Relaxed structures from a DFT study of interstitial O at the Si core of the basal 90° Shockley partial in SiC (P63mc)

They can include metastable forms and reference structures, such as a clean host or a free molecule. Learned potentials proposed many of the starting structures, and made any amorphous part.

The defect in the dipole's cell (C448OSi448), relaxed in r2SCAN:
897
Lattice="19.5304 -20.1947 -1.4829 17.7455 20.1947 1.5496 0 0 12.3107" pbc="T T T"
C 7.013 -2.982 -0.082
Si 5.337 -2.254 -0.099
C 19.137 -17.961 -0.012
Si 20.928 -17.339 -0.02
C 15.706 -15.413 -0.001
C 21.001 -15.445 -0.001
Si 17.48 -14.791 0.002
Si 22.79 -14.822 0.003
C 17.507 -12.899 0.019
C 22.822 -12.918 0.026
Si 15.741 -12.27 0.023
Si 21.049 -12.281 0.026
Si 26.392 -12.311 0.047
C 10.427 -10.423 0.026
C 15.736 -10.393 0.038
C 21.052 -10.387 0.042
Si 13.961 -9.78 0.037
Si 19.272 -9.755 0.044
Si 24.616 -9.749 0.049
C 8.646 -7.957 0.007
Si 10.417 -7.361 0.039
C 31.797 -5.281 0.021
Si 6.935 -4.856 -0.03
C 33.73 -2.797 0.001
Si 31.961 -2.099 -0.011
C 26.398 -10.394 0.052
C 13.937 -7.902 0.053
C 19.245 -7.861 0.06
C 24.605 -7.835 0.061
C 29.968 -7.816 0.052
Si 15.691 -7.258 0.061
Si 21.015 -7.23 0.063
Si 26.386 -7.185 0.062
C 10.409 -5.511 0.063
C 15.637 -5.375 0.083
C 20.957 -5.339 0.08
C 26.359 -5.273 0.076
Si 12.135 -4.821 0.084
Si 17.384 -4.727 0.086
Si 22.725 -4.694 0.084
Si 28.152 -4.608 0.061
C 12.081 -2.935 0.131
C 17.267 -2.834 0.106
C 22.604 -2.801 0.107
C 28.096 -2.684 0.074
Si 15.473 -2.218 0.119
Si 20.779 -2.188 0.105
Si 26.205 -2.096 0.127
C 15.246 -0.332 0.146
C 20.56 -0.305 0.123
Si 18.757 0.324 0.118
Si 10.319 -2.409 0.157
C 25.894 -0.218 0.232
Si 13.422 0.281 0.195
Si 24.056 0.37 0.158
C 9.896 -0.575 0.454
C 8.311 -0.56 1.104
C 29.706 -0.213 1.334
Si 7.891 -2.393 1.444
C 2.945 -0.316 1.424
Si 4.771 0.294 1.372
C 4.951 2.186 1.436
Si 6.788 2.77 1.442
Si 18.267 -17.326 1.525
C 23.669 -15.468 1.537
C 18.341 -15.435 1.539
Si 14.842 -14.773 1.542
Si 20.123 -14.807 1.541
Si 7.766 -7.355 1.539
C 7.779 -5.499 1.523
C 4.442 -2.877 1.452
C 31.008 -2.749 1.547
Si 2.72 -2.212 1.459
Si 34.679 -2.177 1.543
Si 29.214 -2.069 1.511
Si 36.733 0.34 1.536
Si 31.497 0.397 1.484
C 31.619 2.288 1.525
Si 33.395 2.896 1.534
Si 28.186 3.003 1.529
C 6.828 4.679 1.497
C 28.189 4.854 1.544
Si 10.428 10.446 1.544
C 15.797 12.318 1.534
C 21.099 12.282 1.536
Si 17.583 12.936 1.531
Si 22.871 12.884 1.537
Si 12.233 12.998 1.525
C 17.644 14.828 1.512
C 22.909 14.761 1.514
Si 14.092 15.503 1.508
Si 19.437 15.453 1.506
C 19.561 17.351 1.477
Si 17.82 18.001 1.482
C 14.861 -12.891 1.558
C 20.157 -12.909 1.56
C 25.493 -12.943 1.579
Si 13.093 -12.274 1.559
Si 18.388 -12.278 1.563
Si 23.717 -12.293 1.571
C 13.087 -10.408 1.572
C 18.388 -10.391 1.579
C 23.725 -10.388 1.585
Si 11.311 -9.812 1.568
Si 16.612 -9.763 1.58
Si 21.941 -9.753 1.584
Si 27.29 -9.745 1.594
C 11.299 -7.95 1.579
C 16.583 -7.874 1.597
C 21.921 -7.85 1.599
C 27.292 -7.818 1.599
Si 13.049 -7.3 1.594
Si 18.346 -7.241 1.602
Si 23.699 -7.211 1.602
Si 29.078 -7.172 1.595
C 13.014 -5.426 1.619
C 18.285 -5.355 1.62
C 23.651 -5.314 1.618
C 29.092 -5.245 1.588
Si 9.54 -4.92 1.603
Si 14.745 -4.752 1.627
Si 20.043 -4.714 1.622
Si 25.429 -4.651 1.622
Si 30.925 -4.65 1.571
C 19.92 -2.822 1.64
Si 18.113 -2.201 1.645
Si 23.471 -2.163 1.65
C 34.953 -0.285 1.552
C 10.511 2.087 1.648
C 15.932 2.205 1.644
C 21.247 2.228 1.629
C 26.447 2.378 1.619
Si 12.303 2.773 1.645
Si 17.694 2.84 1.631
Si 22.988 2.872 1.625
C 12.238 4.677 1.603
C 17.611 4.73 1.605
C 22.922 4.755 1.598
Si 8.632 5.291 1.562
Si 14.02 5.337 1.6
Si 19.376 5.367 1.599
Si 24.669 5.413 1.583
Si 29.954 5.452 1.553
C 8.64 7.224 1.556
C 13.991 7.246 1.577
C 19.337 7.26 1.579
C 24.645 7.287 1.572
C 29.956 7.319 1.568
Si 12.205 7.872 1.57
Si 17.557 7.884 1.576
Si 22.87 7.888 1.574
Si 28.18 7.913 1.567
C 12.205 9.787 1.551
C 17.548 9.776 1.557
C 22.857 9.761 1.561
Si 15.774 10.416 1.552
Si 21.089 10.395 1.556
Si 26.396 10.374 1.566
C 9.557 -3.09 1.667
C 14.644 -2.859 1.656
C 25.325 -2.751 1.655
Si 12.863 -2.26 1.679
C 17.906 -0.315 1.657
C 23.225 -0.283 1.683
Si 16.096 0.311 1.675
Si 21.414 0.337 1.657
C 12.572 -0.377 1.761
Si 26.651 0.535 1.837
Si 10.704 0.186 1.892
Si 7.498 0.207 2.751
Si 28.859 0.538 2.813
C 5.629 -0.36 2.881
Si 6.935 -4.856 3.048
C 7.013 -2.982 2.996
Si 5.337 -2.255 2.979
C 0.292 -0.3 3.003
C 32.27 -0.257 3.04
Si 2.096 0.323 2.977
C 7.693 2.106 2.971
C 2.261 2.216 2.996
Si 4.072 2.829 2.985
Si 5.939 5.335 3.038
C 20.29 14.808 3.049
Si 22.071 15.421 3.045
Si 16.779 15.47 3.047
C 16.902 17.366 3.025
C 19.12 -17.965 3.061
Si 20.918 -17.342 3.054
C 15.697 -15.421 3.078
C 20.995 -15.448 3.076
Si 17.472 -14.797 3.081
Si 22.787 -14.824 3.08
C 17.503 -12.905 3.098
C 22.82 -12.919 3.103
Si 15.739 -12.275 3.1
Si 21.046 -12.283 3.103
Si 26.393 -12.311 3.125
C 10.427 -10.424 3.104
C 15.735 -10.396 3.115
C 21.052 -10.389 3.119
C 26.399 -10.394 3.129
Si 13.961 -9.781 3.115
Si 19.271 -9.758 3.121
Si 24.619 -9.746 3.126
C 8.646 -7.958 3.084
C 13.937 -7.902 3.131
C 19.244 -7.862 3.137
C 24.611 -7.83 3.138
C 29.972 -7.823 3.133
Si 10.417 -7.362 3.117
Si 15.691 -7.259 3.139
Si 21.015 -7.23 3.14
Si 26.395 -7.177 3.139
C 10.409 -5.512 3.14
C 26.376 -5.256 3.15
C 31.811 -5.308 3.114
Si 28.175 -4.576 3.117
C 33.742 -2.803 3.087
C 28.169 -2.597 3.088
Si 31.973 -2.144 3.081
Si 34.069 0.356 3.064
C 34.227 2.247 3.074
C 29.027 2.385 3.051
Si 9.549 2.695 3.14
Si 30.783 2.946 3.067
C 9.532 4.63 3.119
C 14.933 4.715 3.145
C 20.272 4.738 3.14
C 25.55 4.821 3.127
C 30.821 4.817 3.086
Si 11.323 5.302 3.132
Si 16.707 5.358 3.139
Si 22.029 5.38 3.133
Si 27.306 5.452 3.094
C 11.313 7.226 3.111
C 16.669 7.258 3.118
C 21.995 7.265 3.116
C 27.297 7.314 3.104
Si 9.533 7.871 3.095
Si 14.883 7.881 3.113
Si 20.219 7.884 3.114
Si 25.521 7.903 3.109
C 9.537 9.794 3.084
C 14.879 9.782 3.094
C 20.206 9.768 3.097
C 25.511 9.765 3.105
Si 13.102 10.429 3.087
Si 18.437 10.407 3.093
Si 23.738 10.381 3.098
C 13.121 12.346 3.069
C 18.456 12.303 3.074
C 23.738 12.255 3.081
Si 20.234 12.919 3.071
Si 14.916 12.955 3.069
C 14.972 14.852 3.05
C 15.636 -5.375 3.161
C 20.956 -5.34 3.157
Si 12.135 -4.821 3.162
Si 17.382 -4.727 3.163
Si 22.724 -4.695 3.16
C 12.081 -2.935 3.208
C 17.265 -2.835 3.182
C 22.601 -2.802 3.181
Si 10.319 -2.409 3.234
Si 15.472 -2.218 3.196
Si 20.777 -2.188 3.179
Si 26.215 -2.079 3.189
C 15.245 -0.332 3.222
C 20.562 -0.304 3.188
Si 18.757 0.324 3.189
Si 24.045 0.366 3.238
C 13.242 2.173 3.196
C 18.598 2.217 3.171
C 23.869 2.256 3.169
Si 15.014 2.822 3.178
Si 20.351 2.852 3.163
Si 25.578 2.959 3.156
C 25.846 -0.222 3.329
Si 13.421 0.281 3.272
C 9.897 -0.575 3.531
C 8.312 -0.56 4.182
C 29.618 -0.193 4.428
C 4.441 -2.877 4.531
Si 7.891 -2.393 4.522
Si 2.72 -2.213 4.537
C 2.95 -0.318 4.502
Si 4.773 0.293 4.45
C 4.953 2.185 4.514
Si 6.788 2.77 4.52
Si 18.259 -17.328 4.6
C 23.668 -15.469 4.613
C 18.338 -15.437 4.617
Si 14.838 -14.777 4.62
Si 20.12 -14.808 4.617
C 14.859 -12.894 4.636
C 20.156 -12.91 4.638
Si 13.092 -12.276 4.637
Si 18.387 -12.279 4.639
Si 23.717 -12.292 4.647
Si 11.311 -9.813 4.647
Si 7.766 -7.355 4.617
C 7.779 -5.499 4.601
C 30.997 -2.753 4.628
Si 34.672 -2.178 4.624
Si 29.203 -2.05 4.596
C 34.894 -0.285 4.606
Si 36.701 0.338 4.602
Si 31.414 0.39 4.552
C 31.597 2.278 4.603
Si 33.372 2.886 4.612
Si 28.176 3.002 4.614
C 6.829 4.679 4.575
C 28.185 4.853 4.626
Si 8.633 5.291 4.64
Si 29.953 5.445 4.63
C 8.64 7.223 4.633
C 29.956 7.314 4.645
Si 12.206 7.872 4.647
Si 28.181 7.912 4.645
C 12.207 9.786 4.629
C 17.548 9.776 4.635
C 22.855 9.764 4.639
Si 10.429 10.443 4.624
Si 15.774 10.415 4.63
Si 21.088 10.396 4.633
Si 26.396 10.373 4.644
C 15.796 12.318 4.612
C 21.098 12.283 4.614
Si 17.582 12.936 4.609
Si 22.871 12.884 4.615
Si 12.239 12.983 4.611
C 17.643 14.829 4.591
C 22.908 14.761 4.592
Si 14.099 15.493 4.59
Si 19.436 15.453 4.584
C 19.561 17.35 4.555
Si 17.819 17.999 4.562
C 25.493 -12.943 4.656
C 13.087 -10.41 4.65
C 18.388 -10.392 4.655
C 23.725 -10.387 4.661
Si 16.612 -9.764 4.657
Si 21.942 -9.753 4.661
Si 27.291 -9.745 4.671
C 11.299 -7.951 4.657
C 16.583 -7.875 4.675
C 21.922 -7.85 4.676
C 27.293 -7.817 4.676
Si 13.049 -7.301 4.672
Si 18.345 -7.241 4.678
Si 23.7 -7.21 4.679
Si 29.076 -7.168 4.669
C 13.014 -5.426 4.697
C 18.284 -5.355 4.697
C 23.654 -5.312 4.693
C 29.087 -5.232 4.658
Si 9.541 -4.921 4.681
Si 14.746 -4.752 4.704
Si 20.041 -4.714 4.698
Si 30.92 -4.653 4.652
Si 25.434 -4.648 4.695
C 9.557 -3.09 4.745
C 14.645 -2.859 4.734
C 19.915 -2.822 4.714
C 25.334 -2.751 4.718
Si 18.111 -2.2 4.72
Si 23.466 -2.16 4.72
C 17.903 -0.315 4.729
C 23.19 -0.283 4.75
Si 16.095 0.311 4.75
Si 21.396 0.338 4.729
C 10.512 2.087 4.726
C 15.931 2.205 4.72
C 21.239 2.23 4.704
C 26.434 2.378 4.701
Si 12.303 2.773 4.723
Si 17.693 2.841 4.706
Si 22.978 2.876 4.7
C 12.238 4.677 4.681
C 17.611 4.73 4.681
C 22.918 4.759 4.674
Si 14.02 5.337 4.678
Si 19.376 5.368 4.675
Si 24.662 5.428 4.661
C 13.992 7.246 4.655
C 19.337 7.26 4.656
C 24.642 7.297 4.65
Si 17.557 7.884 4.653
Si 22.868 7.892 4.652
Si 12.863 -2.26 4.757
C 12.573 -0.376 4.839
Si 26.611 0.531 4.932
Si 10.705 0.186 4.97
Si 7.499 0.207 5.829
C 5.63 -0.361 5.96
Si 2.092 0.323 6.047
Si 28.818 0.527 5.959
C 7.693 2.106 6.049
C 19.129 -17.963 6.131
Si 20.923 -17.34 6.128
Si 6.935 -4.856 6.125
C 7.014 -2.982 6.074
Si 5.338 -2.255 6.057
C 32.221 -0.253 6.118
Si 34.036 0.357 6.134
C 2.259 2.215 6.068
C 34.217 2.246 6.149
C 29.012 2.377 6.144
Si 4.071 2.828 6.06
Si 30.772 2.938 6.149
Si 5.939 5.335 6.114
Si 20.233 12.919 6.149
Si 14.917 12.953 6.15
C 20.289 14.808 6.128
C 14.974 14.85 6.134
Si 22.071 15.42 6.123
Si 16.778 15.471 6.127
C 16.899 17.369 6.106
C 15.698 -15.419 6.157
C 20.998 -15.447 6.151
Si 17.474 -14.795 6.159
Si 22.788 -14.823 6.155
C 17.504 -12.902 6.177
C 22.821 -12.919 6.18
Si 15.738 -12.274 6.177
Si 21.048 -12.282 6.178
Si 26.392 -12.311 6.202
C 10.427 -10.425 6.183
C 15.735 -10.396 6.193
C 21.052 -10.388 6.195
C 26.399 -10.394 6.206
Si 13.961 -9.781 6.193
Si 19.272 -9.756 6.196
Si 24.618 -9.747 6.203
C 8.646 -7.958 6.162
C 13.937 -7.903 6.209
C 19.244 -7.861 6.213
C 24.609 -7.831 6.215
C 29.971 -7.823 6.207
Si 10.417 -7.361 6.195
Si 15.691 -7.258 6.216
Si 21.014 -7.23 6.217
Si 26.393 -7.179 6.216
C 10.409 -5.512 6.218
C 15.637 -5.375 6.238
C 20.954 -5.34 6.233
C 26.372 -5.26 6.225
C 31.807 -5.307 6.195
Si 12.135 -4.821 6.24
Si 17.383 -4.726 6.24
Si 22.721 -4.696 6.235
Si 28.169 -4.576 6.193
C 22.591 -2.804 6.249
C 33.731 -2.8 6.168
C 28.155 -2.598 6.164
Si 31.957 -2.142 6.163
C 18.593 2.218 6.248
C 23.851 2.259 6.242
Si 9.549 2.695 6.218
Si 20.345 2.854 6.239
Si 25.554 2.975 6.227
C 9.533 4.63 6.197
C 14.934 4.715 6.223
C 20.271 4.74 6.217
C 25.541 4.832 6.2
C 30.817 4.811 6.166
Si 11.323 5.302 6.21
Si 16.707 5.358 6.217
Si 22.027 5.382 6.211
Si 27.303 5.452 6.174
C 11.313 7.227 6.188
C 16.67 7.257 6.195
C 21.994 7.267 6.194
C 27.297 7.314 6.182
Si 9.533 7.87 6.173
Si 14.884 7.88 6.191
Si 20.218 7.884 6.192
Si 25.52 7.903 6.189
C 9.537 9.792 6.162
C 14.881 9.78 6.173
C 20.205 9.768 6.175
C 25.51 9.765 6.184
Si 13.104 10.425 6.167
Si 18.436 10.407 6.171
Si 23.737 10.381 6.176
C 13.124 12.338 6.153
C 18.455 12.303 6.152
C 23.738 12.255 6.158
C 12.081 -2.935 6.286
C 17.267 -2.833 6.261
Si 10.319 -2.409 6.312
Si 15.473 -2.217 6.274
Si 20.769 -2.187 6.252
Si 26.193 -2.083 6.261
C 15.247 -0.332 6.301
C 20.54 -0.304 6.259
Si 18.747 0.325 6.264
Si 23.994 0.365 6.301
C 13.243 2.174 6.274
Si 15.015 2.822 6.256
C 25.772 -0.233 6.381
Si 13.423 0.281 6.35
C 9.898 -0.575 6.609
C 8.312 -0.56 7.26
Si 4.771 0.294 7.526
C 4.441 -2.877 7.608
Si 7.891 -2.393 7.599
Si 2.72 -2.212 7.614
C 2.946 -0.317 7.576
C 29.604 -0.215 7.595
C 4.951 2.185 7.59
Si 6.788 2.77 7.597
C 19.558 17.351 7.634
Si 17.815 17.999 7.639
C 18.028 19.894 7.615
Si 18.284 -17.318 7.672
C 23.669 -15.468 7.69
C 18.351 -15.427 7.692
Si 14.841 -14.771 7.698
Si 20.129 -14.803 7.693
C 14.858 -12.89 7.713
C 20.16 -12.906 7.714
C 25.493 -12.943 7.733
Si 13.09 -12.276 7.714
Si 18.393 -12.272 7.715
Si 23.717 -12.293 7.724
C 13.086 -10.41 7.728
C 18.39 -10.386 7.731
C 23.724 -10.389 7.738
Si 11.311 -9.812 7.724
Si 16.613 -9.762 7.734
Si 21.94 -9.753 7.738
Si 27.29 -9.745 7.749
C 11.299 -7.95 7.734
Si 7.766 -7.355 7.695
Si 13.049 -7.3 7.749
Si 29.076 -7.171 7.742
C 7.779 -5.499 7.679
C 29.085 -5.244 7.729
Si 30.917 -4.647 7.732
C 30.988 -2.745 7.713
Si 34.664 -2.177 7.704
Si 29.183 -2.072 7.688
C 34.911 -0.284 7.659
Si 36.711 0.34 7.667
Si 31.405 0.397 7.665
C 31.598 2.279 7.684
Si 33.376 2.889 7.691
Si 28.159 2.996 7.698
C 6.828 4.679 7.652
C 28.181 4.849 7.708
Si 8.633 5.291 7.717
Si 24.662 5.421 7.745
Si 29.949 5.441 7.709
C 8.64 7.223 7.711
C 13.992 7.246 7.733
C 19.337 7.26 7.734
C 24.643 7.292 7.732
C 29.955 7.312 7.723
Si 12.206 7.872 7.726
Si 17.557 7.884 7.731
Si 22.868 7.89 7.731
Si 28.179 7.91 7.724
C 12.207 9.787 7.709
C 17.548 9.776 7.713
C 22.856 9.762 7.717
Si 10.429 10.443 7.7
Si 15.774 10.416 7.709
Si 21.088 10.396 7.711
Si 26.396 10.372 7.722
C 15.796 12.319 7.693
C 21.099 12.282 7.692
Si 17.582 12.937 7.688
Si 22.871 12.884 7.692
Si 12.238 12.984 7.69
C 17.642 14.83 7.67
C 22.909 14.761 7.67
Si 14.094 15.495 7.671
Si 19.435 15.453 7.663
C 16.583 -7.873 7.752
C 21.919 -7.852 7.753
C 27.29 -7.819 7.753
Si 18.346 -7.241 7.756
Si 23.695 -7.214 7.756
C 13.014 -5.426 7.775
C 18.285 -5.353 7.775
C 23.644 -5.318 7.769
Si 9.541 -4.92 7.758
Si 14.746 -4.752 7.782
Si 20.043 -4.712 7.777
Si 25.42 -4.659 7.766
C 9.557 -3.09 7.822
C 14.646 -2.859 7.812
C 19.92 -2.819 7.795
C 25.295 -2.768 7.775
Si 12.864 -2.26 7.835
Si 18.114 -2.199 7.8
Si 23.444 -2.159 7.788
C 17.906 -0.313 7.812
C 23.135 -0.285 7.81
Si 16.096 0.312 7.83
Si 21.368 0.338 7.799
C 10.512 2.087 7.804
C 15.932 2.205 7.799
C 21.23 2.231 7.781
C 26.401 2.405 7.76
Si 12.304 2.773 7.801
Si 17.693 2.84 7.786
Si 22.97 2.878 7.777
C 12.238 4.677 7.758
C 17.611 4.73 7.76
C 22.915 4.761 7.753
Si 14.021 5.337 7.756
Si 19.376 5.367 7.754
C 12.574 -0.376 7.917
Si 26.52 0.548 7.929
Si 10.705 0.186 8.048
Si 7.498 0.207 8.906
C 5.628 -0.36 9.036
Si 28.618 0.522 9
Si 5.337 -2.254 9.134
C 0.284 -0.297 9.139
Si 2.092 0.325 9.123
C 7.692 2.106 9.126
C 2.26 2.217 9.145
Si 4.071 2.829 9.137
C 19.136 -17.958 9.213
Si 20.928 -17.337 9.208
C 15.737 -15.369 9.234
C 21.001 -15.443 9.23
Si 17.499 -14.768 9.236
Si 22.79 -14.822 9.234
C 8.646 -7.958 9.24
Si 6.935 -4.856 9.203
C 7.013 -2.982 9.151
C 28.074 -2.68 9.19
C 32.308 -0.22 9.186
Si 34.108 0.368 9.191
C 29.012 2.344 9.225
C 34.253 2.262 9.221
Si 30.784 2.928 9.23
C 30.814 4.807 9.245
Si 5.939 5.336 9.192
C 9.537 9.794 9.24
Si 13.102 10.429 9.247
Si 18.437 10.407 9.249
C 13.12 12.347 9.236
C 18.456 12.303 9.23
C 23.738 12.254 9.236
Si 20.234 12.919 9.227
Si 14.915 12.957 9.23
C 20.29 14.808 9.205
C 14.968 14.855 9.215
Si 22.071 15.421 9.2
Si 16.775 15.472 9.207
C 16.893 17.37 9.186
C 17.516 -12.885 9.253
C 22.822 -12.918 9.258
Si 15.743 -12.271 9.254
Si 21.049 -12.281 9.257
Si 26.392 -12.311 9.28
C 10.427 -10.424 9.26
C 15.737 -10.393 9.27
C 21.052 -10.387 9.274
C 26.397 -10.395 9.284
Si 13.961 -9.78 9.27
Si 19.272 -9.755 9.275
Si 24.615 -9.749 9.281
C 13.937 -7.902 9.286
C 19.244 -7.86 9.292
C 24.603 -7.836 9.293
C 29.967 -7.816 9.287
Si 10.417 -7.361 9.272
Si 15.691 -7.258 9.294
Si 21.015 -7.229 9.295
Si 26.384 -7.186 9.294
C 10.409 -5.511 9.296
C 15.638 -5.374 9.316
C 20.956 -5.338 9.312
C 26.354 -5.274 9.3
C 31.793 -5.28 9.284
Si 12.135 -4.82 9.317
Si 17.384 -4.726 9.318
Si 22.724 -4.694 9.315
Si 28.143 -4.605 9.253
C 17.268 -2.833 9.339
C 22.601 -2.799 9.337
C 33.714 -2.788 9.255
Si 20.776 -2.185 9.336
Si 26.146 -2.092 9.302
Si 31.932 -2.099 9.259
Si 23.941 0.365 9.348
C 18.595 2.218 9.329
C 23.84 2.259 9.319
Si 9.549 2.695 9.295
Si 15.015 2.822 9.334
Si 20.346 2.852 9.321
Si 25.559 2.948 9.311
C 9.532 4.63 9.274
C 14.934 4.715 9.301
C 20.271 4.738 9.297
C 25.543 4.814 9.289
Si 11.323 5.302 9.288
Si 16.707 5.358 9.295
Si 22.027 5.38 9.292
Si 27.3 5.445 9.255
C 11.312 7.226 9.266
C 16.669 7.257 9.273
C 21.994 7.265 9.273
C 27.295 7.31 9.261
Si 9.533 7.871 9.251
Si 14.883 7.88 9.269
Si 20.218 7.884 9.27
Si 25.52 7.902 9.268
C 14.879 9.782 9.251
C 20.206 9.768 9.253
C 25.511 9.764 9.262
Si 23.737 10.38 9.254
C 12.081 -2.935 9.364
Si 10.319 -2.409 9.39
Si 15.474 -2.217 9.352
C 15.248 -0.332 9.38
C 20.554 -0.301 9.353
C 25.659 -0.248 9.371
Si 13.423 0.281 9.428
Si 18.753 0.325 9.351
C 13.243 2.174 9.352
C 9.897 -0.575 9.687
C 8.312 -0.56 10.337
Si 4.77 0.294 10.604
C 4.441 -2.876 10.685
Si 7.891 -2.393 10.677
Si 2.72 -2.212 10.691
C 2.945 -0.316 10.654
C 28.139 -0.282 10.699
C 34.929 -0.275 10.749
Si 36.724 0.344 10.75
C 4.951 2.186 10.668
Si 6.787 2.77 10.675
C 6.828 4.679 10.73
C 17.644 14.829 10.746
C 22.909 14.761 10.747
Si 19.436 15.454 10.739
C 19.56 17.351 10.71
Si 17.818 18.001 10.715
Si 18.293 -17.314 10.762
C 23.669 -15.467 10.77
C 18.355 -15.424 10.773
Si 14.851 -14.761 10.775
Si 20.132 -14.801 10.775
C 14.862 -12.884 10.792
C 20.162 -12.904 10.794
C 25.493 -12.943 10.812
Si 13.092 -12.274 10.791
Si 18.394 -12.271 10.797
Si 23.717 -12.293 10.803
C 13.086 -10.408 10.804
C 18.391 -10.386 10.813
C 23.724 -10.389 10.817
Si 11.311 -9.812 10.801
Si 16.613 -9.761 10.813
Si 21.941 -9.753 10.817
Si 27.289 -9.745 10.827
C 11.299 -7.95 10.811
C 16.583 -7.873 10.83
C 21.92 -7.85 10.832
C 27.288 -7.818 10.831
Si 7.766 -7.355 10.772
Si 13.05 -7.3 10.827
Si 18.346 -7.241 10.834
Si 23.697 -7.212 10.835
Si 29.071 -7.163 10.823
C 7.779 -5.498 10.756
C 29.064 -5.228 10.813
Si 9.54 -4.92 10.836
Si 30.873 -4.588 10.806
C 30.871 -2.62 10.788
Si 34.676 -2.171 10.777
Si 28.857 -2.046 10.772
Si 31.826 0.563 10.771
C 26.442 2.298 10.834
C 31.724 2.401 10.763
Si 28.165 2.972 10.765
Si 33.461 2.965 10.768
C 12.238 4.677 10.836
C 17.611 4.73 10.838
C 22.917 4.757 10.834
C 28.178 4.833 10.785
Si 8.632 5.291 10.795
Si 14.02 5.337 10.834
Si 19.376 5.367 10.833
Si 24.664 5.418 10.824
Si 29.946 5.439 10.784
C 8.639 7.224 10.789
C 13.991 7.246 10.811
C 19.337 7.26 10.812
C 24.642 7.29 10.81
C 29.953 7.311 10.8
Si 12.204 7.872 10.803
Si 17.557 7.884 10.809
Si 22.869 7.889 10.809
Si 28.179 7.912 10.8
C 12.205 9.787 10.786
C 17.548 9.776 10.791
C 22.856 9.762 10.795
Si 10.428 10.447 10.778
Si 15.774 10.416 10.786
Si 21.088 10.395 10.789
Si 26.396 10.373 10.799
C 15.797 12.318 10.769
C 21.099 12.282 10.769
Si 17.583 12.936 10.765
Si 22.871 12.884 10.77
Si 12.231 12.999 10.774
Si 14.086 15.507 10.752
C 13.014 -5.426 10.852
C 18.286 -5.354 10.853
C 23.65 -5.312 10.85
Si 14.746 -4.752 10.86
Si 20.043 -4.713 10.856
Si 25.429 -4.652 10.852
C 9.557 -3.09 10.9
C 14.646 -2.859 10.89
C 19.921 -2.82 10.874
C 25.329 -2.747 10.88
Si 12.863 -2.26 10.912
Si 18.114 -2.2 10.879
Si 23.465 -2.157 10.88
C 17.907 -0.315 10.893
C 23.194 -0.279 10.925
O 30.297 0.227 10.905
Si 16.097 0.311 10.909
Si 21.397 0.337 10.9
Si 26.485 0.398 10.892
C 10.511 2.087 10.882
C 15.932 2.205 10.878
C 21.238 2.229 10.865
Si 12.303 2.773 10.879
Si 17.694 2.84 10.865
Si 22.977 2.873 10.859
C 12.573 -0.376 10.995
Si 10.704 0.186 11.125
Si 7.498 0.207 11.984
Si 29.161 0.538 12.03
C 5.627 -0.36 12.114
C 0.287 -0.297 12.225
Si 2.094 0.325 12.204
C 7.692 2.106 12.204
C 2.261 2.218 12.226
Si 4.072 2.83 12.217
C 32.417 -0.229 12.318
Si 34.162 0.368 12.327
C 34.267 2.266 12.311
C 29.039 2.366 12.283
Si 30.813 2.968 12.301
C 30.825 4.829 12.322
Si 5.94 5.336 12.27
Si 27.304 5.448 12.326
C 11.312 7.226 12.344
C 27.296 7.312 12.337
Si 9.533 7.871 12.328
Si 14.883 7.88 12.347
Si 20.218 7.884 12.348
Si 25.521 7.903 12.344
C 9.536 9.794 12.317
C 14.879 9.781 12.328
C 20.206 9.768 12.331
C 25.511 9.765 12.339
Si 13.102 10.429 12.322
Si 18.437 10.407 12.326
Si 23.738 10.38 12.331
C 13.122 12.344 12.307
C 18.457 12.303 12.307
C 23.738 12.254 12.314
Si 20.234 12.918 12.304
Si 14.917 12.957 12.304
C 20.29 14.808 12.282
C 14.972 14.853 12.286
Si 22.072 15.421 12.278
Si 16.778 15.472 12.281
C 16.901 17.37 12.259
C 13.242 2.173 12.43
C 18.598 2.217 12.407
C 23.868 2.255 12.4
Si 9.548 2.695 12.373
Si 15.015 2.822 12.412
Si 20.35 2.852 12.4
Si 25.587 2.929 12.376
C 9.532 4.63 12.352
C 14.933 4.715 12.378
C 20.272 4.738 12.375
C 25.553 4.801 12.354
Si 11.322 5.302 12.365
Si 16.707 5.358 12.372
Si 22.028 5.379 12.369
C 16.669 7.257 12.351
C 21.994 7.264 12.35
